Simulation summary

- hafnium zirconium nitride (HfZrN2) (P4/mmm, no. 123): SevenNet-0 (machine-learned potential) bulk modulus 270 GPa
- cadmium iodide (CdI2), ultrathin sheet, isotropic in-plane strain of +0.8%: HSE06 hybrid DFT electron affinity 3.46 eV
- cobalt platinum nickel silicide (CoPt3Ni4Si8) (Cm, no. 8): SevenNet-0 (machine-learned potential) bulk modulus 163 GPa
- AlCNi3 (Pm-3m, no. 221), (001) plane strained biaxially by -1.5%: GGA-PBE volume 10.5 Å³ per atom